monoclinic Br6 Cd1 Th1 in C2/m by HSE06+D3(BJ) (remark: without LO-TO splitting) -> highest zone-center phonon frequency 198 cm⁻¹
orthorhombic Cd2 S3 Sr1 in Immm by SOGGA11 -> mean electron effective mass 0.16 electron masses
NaGaPbO4 in I-4 by HSE06 -> calculated band gap 2.93 eV
NbIr2 in Cmcm by PBEsol -> bulk modulus 302 GPa